Ta2RuB2 in P4/mbm, #127
functional: DFT (r2SCAN)
theoretical band gap: 0.00 eV